Mn3Ta5 (space group P4/mmm), +2.25% uniaxial strain along [001]
functional: MACE-MPA-0 (machine-learned potential)
strain energy Es: 6.421 meV/atom
uniaxial stress (+ tensile, − compressive): 5.755 GPa

Al8Cu3NiRu4 (space group Amm2), +1% biaxial strain in the (010) plane
functional: PET-OMat-S (machine-learned potential)
strain energy Es: 1.945 meV/atom
⟨σ∥⟩ (tension positive): 2.325 GPa